compound; case; method; remark; relative free energy of the product complex (PC) at 25 °C, with the sum of the isolated reactants set to zero [kJ mol⁻¹]
breaking of the In–O bond in the In2O3 model compound In(OH)2(H2O)-OIn(OH)2(H2O) by ethanoic acid under aqueous conditions; pathway with the entering group first bound to the metal, at 1 M etchant with 3 more explicit waters; ωB97M-V/C-PCM//B3LYP-D4; "this method missed its lab check; includes the metal's uptake of water; the metal may hold too few waters; forms with a further bridge, which can be much lower, were left out"; -84.1